First-principles data

r2SCAN+rVV10 run on α-cristobalite SiO2 cut along the (101) plane and hydroxylated to 4.9 Q³ Si–OH groups per nm², etch step (*O)2ZrF2 + HCl(g) → (*O)ZrClF2···*OH (HCl adding across the Zr-O back bond; once the site has reacted with 1 HF; Zr in place of the reacting Si atom; the site also has a dative bond to *OH), 1.63 nm² supercell finished: highest occupied level of the slab (before the step, relative to vacuum) = -8.29 eV, lowest unoccupied level of the slab (before the step, relative to vacuum) = -2.11 eV, change in the cell's outward dipole (at the transition state, from the surface before the step) = -0.05 e Å
r2SCAN+rVV10 run on (2×1)-reconstructed Si(100) surface with each dimer atom capped by a single I, etch step (*Si)2(*SiI)SiI + I2(g) → (*Si)(*SiI)SiI2 + *SiI (I2 breaking the Si-Si back bond), 1.18 nm² supercell (remark: includes the strain of a crowded layer; its k-points omit Γ, so the gap may be too wide) finished: highest occupied level of the slab (before the step, relative to vacuum) = -5.53 eV, lowest unoccupied level of the slab (before the step, relative to vacuum) = -4.13 eV
r2SCAN+rVV10 run on amorphous Si3N4 substrate covered with NH2 at 4.3 per nm² and NH at 4.3 per nm², etch step (*N)3Si(NH2) + HF(g) → (*N)3SiF + NH3(g) (HF replacing NH2, with a neighbouring group of the surface as the proton's relay), surface Si with pre-reaction bonds to N of 1.72, 1.75, 1.77 and 1.77 Å, of which the 1.72 Å one breaks, lateral cell area 1.16 nm² (remark: one patch of a glass that a learned potential made; one site of one small amorphous model; the surface is metastable, as it has a lower form) finished: highest occupied level of the slab (before the step, relative to vacuum) = -4.52 eV, lowest unoccupied level of the slab (before the step, relative to vacuum) = -0.78 eV
r2SCAN+rVV10 run on bare amorphous HfO2, full inhibitor layer of butanethiol (bound by BuSH → C4H9S* + H*), 1.19 nm² cell, 0.8 molecules per nm² (remark: one more molecule would fit; one patch of a glass that a learned potential made) finished: highest occupied level of the slab (relative to vacuum) = -5.82 eV, lowest unoccupied level of the slab (relative to vacuum) = -2.50 eV